According to binary-encounter-Bethe (BEB) theory on G0W0 levels//ωB97X-D3(BJ), gaseous GeHMeCl2 (name: dichloro(methyl)germane) (remark: this method missed its lab check) has a peak total electron-impact ionization cross section of 13.6 Å². At the PBEsol on r2SCAN geometries level, Be diffusing by the vacancy mechanism in TiN (Fm-3m) (on Ti's site, paired with a vacancy of Ti) (remark: not checked against measurements; activation energies built on it missed their lab check) shows a migration barrier (in all three dimensions) of 3.16 eV and a top of the highest hop in which the guest moves (above the lowest guest-vacancy pair) of 3.16 eV. At the r2SCAN level, an O atom (bonded to 1 In, 1 Ga and 2 Zn; 3.61 Å from the defect) at an O vacancy holding one H (charge -1; as H on metal; the missing O was bonded to 3 Ga; nearest metals Ga at 1.7 Å, Ga at 2.0 Å, Ga at 2.2 Å, Ga at 3.0 Å and Zn at 3.3 Å) in a-InGaZnO4 obtained at a quenching rate of 3 K ps⁻¹ (remark: such values missed their lab check; a learned potential made the glass; metals trap two of the electrons, and in HSE06 such forms are almost never as stable as charge +1) shows a quadrupole coupling C_Q of ¹⁷O of -2.59 MHz and a field-gradient asymmetry η of 0.25. At the ωB97M-V//r2SCAN+rVV10 with a CCSD(T) cluster correction level, the reaction O-SiH2(NEt2)* + OH → O-SiH(NEt2)(OH)* + H (ligand's substitution by a radical; following O-H* + SiH2(NEt2)2 → O-SiH2(NEt2)* + HNEt2; the grafted Si is bonded to one O of the surface) on α-cristobalite SiO2(101) with 4.9 single silanols per nm² (1.63 nm² cell) (remark: not checked against measurements) shows a reaction energy (from the separated reactants to the separated products) of -1.87 eV and a reaction energy (from the separated reactants to the adsorbed products, before desorption) of -1.47 eV.